Calculated properties

GdScWO<sub>6</sub> (P321) by a search for other structures (r2SCAN+U, from learned potentials' guesses) → height above the crystal of the lowest other structure that a search finds 31 meV per atom
ScHfAl (P6<sub>3</sub>/mmc) by the learned potential PET-MAD → height above the crystal of the lowest other structure that a search finds 19 meV per atom